First-principles data

rVV10 run on monoclinic GeSeTe in P21/m, no. 11, nanosheet, 1L nanosheet finished: ionization energy = 4.8 eV
DFT-PBEsol run on orthorhombic Cu2ZnO3(100) surface in Pmmn, no. 59, 7.8 Å thin film finished: ionization energy = 4.9 eV
DFT-PBEsol run on InGeS3, tellurium dopant on a sulfur site (TeS) in a sheet, 4.17% Te doping (remark: doubtful) finished: ionization energy = 6.2 eV
DFT-HSE06 run on monoclinic InAlSe2(001) surface in C2/c, no. 15, 9.8 Å thin film finished: ionization energy = 5.3 eV
DFT-PBEsol run on tetragonal Tl2SeBr6(101) surface in I4/m, no. 87, 11.8 Å thin film finished: ionization energy = 6.5 eV
DFT-HSE06 run on Ca2AlGeAs in P21/m, (010) surface, 8.5 Å film finished: ionization energy = 3.9 eV
TM run on trigonal RaCd2As2(11-20) surface in P-3m1, no. 164, 4.5 Å thin film finished: ionization energy = 3.9 eV
HSE03 run on rhombohedral MgZn4S3Te2(11-20) surface in R3m, no. 160, 6.0 Å thin film finished: ionization energy = 6.1 eV
DFT (LDA) run on trigonal In2Ga2AsSb3(11-20) surface in P3m1, no. 156, 11.0 Å thin film finished: ionization energy = 4.9 eV
DFT-HSE06 run on orthorhombic CsRbPb2Bi2(010) surface in Imm2, no. 44, 10.5 Å thin film finished: ionization energy = 3.6 eV
DFT-HSE06 run on rhombohedral BaGdO3(10-10) surface in R-3c, no. 167, 7.1 Å thin film finished: ionization energy = 5.3 eV
DFT-HSE06 run on TeSe in P212121, (010) surface, 6.6 Å film (remark: doubtful: this k-mesh is coarse for a metal) finished: ionization energy = 5.0 eV
DFT (LDA) run on Al2O3 in P21/c, (001) surface, 10.1 Å film finished: ionization energy = 7.7 eV
HSEsol run on RhAlCl6, sheet finished: ionization energy = 8.1 eV
HSE06+D3(BJ) run on rhombohedral Lu2PbCl2 in R-3m, no. 166, nanosheet, thickness of 2 layers finished: ionization energy = 3.4 eV
DFT-PBEsol run on Al2SbBi, (110) film, about 9 Å thick, with As for the outermost Bi finished: ionization energy = 4.9 eV